(010) TiNbB2 surface (space group Amm2), 6.5 Å thick film by r2SCAN => density of states within about 0.2 eV of the Fermi level 0.663 states/eV per atom
face-centered cubic Au by r2SCAN => density of states within about 0.2 eV of the Fermi level 0.270 states/eV per atom, mean Fermi velocity 14.27 10⁵ m/s
(110) Ti2NbN3 surface (space group I4/mmm), 4.3 Å thick film by PBEsol => density of states within about 0.2 eV of the Fermi level 0.643 states/eV per atom
(010) PtPd2Ni3Si3 surface (space group Amm2), 21.3 Å thick film by PBE => density of states within about 0.2 eV of the Fermi level 0.292 states/eV per atom
(110) B2 MnPd surface (space group Pm-3m), 17.4 Å thick film by PBEsol (remark: not the ground state) => density of states within about 0.2 eV of the Fermi level 0.493 states/eV per atom, spin polarisation near the Fermi level -38.04 %
Fe3Ni2, (001)-oriented slab, thickness ≈ 13 Å, indexed as {100} in the underlying tetragonal cell, Co substituted for the outermost Ni by r²SCAN+rVV10 => density of states within about 0.2 eV of the Fermi level 0.705 states/eV per atom, spin polarisation near the Fermi level -58.18 %, largest spin moment on one atom 2.818 μB
VN (space group F-43m) by PBEsol => density of states within about 0.2 eV of the Fermi level 0.932 states/eV per atom, mean Fermi velocity 2.496 10⁵ m/s
(0001) dhcp Co surface (space group P6_3/mmc), 9.9 Å thick film by PBEsol => density of states within about 0.2 eV of the Fermi level 1.048 states/eV per atom, spin polarisation near the Fermi level -70.58 %, largest spin moment on one atom 1.796 μB
IrCuAl4 (space group I422), (100) surface, 9.1 Å film by PBE => density of states within about 0.2 eV of the Fermi level 0.387 states/eV per atom
C54 TiSi2 (space group Fddd), (010) surface, 10.3 Å film by AM05 => density of states within about 0.2 eV of the Fermi level 0.571 states/eV per atom
CaZn2Ge2 (space group P4/nmm) by LDA => density of states within about 0.2 eV of the Fermi level 0.197 states/eV per atom
(110) MgLiSn surface (space group F-43m), 9.0 Å thick film by PBEsol => density of states within about 0.2 eV of the Fermi level 0.580 states/eV per atom
(010) W3GeSi5 surface (space group Fmm2), 13.8 Å thick film by r2SCAN => density of states within about 0.2 eV of the Fermi level 0.424 states/eV per atom
NiSi, (001)-oriented slab, thickness ≈ 11 Å, Co substituted for the outermost Ni by LDA => density of states within about 0.2 eV of the Fermi level 0.359 states/eV per atom
NiGe, (100)-oriented slab, thickness ≈ 8 Å, Si substituted for the outermost Ge by optB86b-vdW => density of states within about 0.2 eV of the Fermi level 0.528 states/eV per atom
Hf2TaS2Se4 (space group Cm), sheet, 1 layer by PBE+D3(BJ) => density of states within about 0.2 eV of the Fermi level 0.310 states/eV per atom
Cr3Te (space group Fm-3m) by LDA => density of states within about 0.2 eV of the Fermi level 1.250 states/eV per atom, mean Fermi velocity 2.521 10⁵ m/s, spin polarisation near the Fermi level 43.61 %, largest spin moment on one atom 1.375 μB
CV2 (space group P-3m1), (10-10) surface, 9.9 Å film by PBEsol => density of states within about 0.2 eV of the Fermi level 0.868 states/eV per atom
(110) TiCrN2 surface (space group P4/mmm), 8.3 Å thick film by PBEsol => density of states within about 0.2 eV of the Fermi level 0.457 states/eV per atom, spin polarisation near the Fermi level 30.63 %, largest spin moment on one atom 2.183 μB
(10-10) CrGeTe2 surface (space group P-3m1), 10.8 Å thick film by PBE => density of states within about 0.2 eV of the Fermi level 0.349 states/eV per atom, spin polarisation near the Fermi level 92.11 %, largest spin moment on one atom 3.654 μB
TiS2 (space group P-3m1) by PBEsol => density of states within about 0.2 eV of the Fermi level 0.195 states/eV per atom, mean Fermi velocity 3.510 10⁵ m/s
CoNiGeSi3, (11-20)-oriented slab, thickness ≈ 8 Å, Ir substituted for the outermost Co by r2SCAN => density of states within about 0.2 eV of the Fermi level 0.345 states/eV per atom
(010) Zr2NbN3 surface (space group Immm), 9.1 Å thick film by PBEsol (remark: doubtful) => density of states within about 0.2 eV of the Fermi level 0.425 states/eV per atom
TiSi, (010) film, about 8 Å thick, with Ta for the outermost Ti by r2SCAN => density of states within about 0.2 eV of the Fermi level 0.610 states/eV per atom
alpha-ZrSi (space group Pnma), (001) surface, 5.3 Å film by LDA => density of states within about 0.2 eV of the Fermi level 1.035 states/eV per atom
(11-20) WC-type MoP surface, 6.4 Å thick film by vdW-DF-C09 => density of states within about 0.2 eV of the Fermi level 0.756 states/eV per atom
(100) TiPd2Ag surface (space group Pmmn), 9.2 Å thick film by optB88-vdW => density of states within about 0.2 eV of the Fermi level 0.679 states/eV per atom
(110) TiGeSi surface (space group F222), 4.3 Å thick film by LDA => density of states within about 0.2 eV of the Fermi level 0.556 states/eV per atom
Ag3Sn, (100)-oriented slab, thickness ≈ 7 Å, Au substituted for the outermost Ag by WC (remark: doubtful) => density of states within about 0.2 eV of the Fermi level 0.371 states/eV per atom
MoReS4 (space group Pm), sheet, 2 layers by PBE+SOC => density of states within about 0.2 eV of the Fermi level 0.486 states/eV per atom
(10-10) Ag2F surface (space group P-3m1), 10.0 Å thick film by LDA => density of states within about 0.2 eV of the Fermi level 0.109 states/eV per atom
(001) rock-salt YS surface, 5.5 Å thick film by PBEsol => density of states within about 0.2 eV of the Fermi level 0.373 states/eV per atom